Simulation summary

formula & symmetry & theory & highest principal refractive index n$_{max}$ (λ → ∞) & E$_0$ (Wemple-DiDomenico model) [eV] \\
\hline
trigonal ordered ZnTe$_{0.8}$Se$_{0.2}$ & P3m1 & r2SCAN+rVV10 with the gap of HSE06, with independent particles & 2.70 & 5.0 \\
In2Te5(I) & Cc & r2SCAN+rVV10 with the gap of HSE06, with independent particles & 3.78 & 2.9 \\
monoclinic In$_2$HgSe$_3$ & C2/m & r2SCAN+rVV10 with the gap of HSE06, with independent particles & 2.85 & 3.9 \\
SnSi3O8 & P3221 & r2SCAN with the gap of HSE06, with independent particles & 1.56 & 12.6 \\
BiNbO4 & P-1 & r2SCAN with the gap of HSE06, with independent particles & 2.38 & 7.2 \\
orthorhombic Zr$_2$Mg$_3$O$_7$ & Cmcm & r2SCAN with the gap of HSE06, with independent particles & 1.93 & 9.4 \\
WO3 & Pbcm & r2SCAN with the gap of HSE06, with independent particles & 2.28 & 6.3 \\
Sr3Ga2O6 & I4/mmm & r2SCAN with the gap of HSE06, with independent particles & 1.90 & 8.8 \\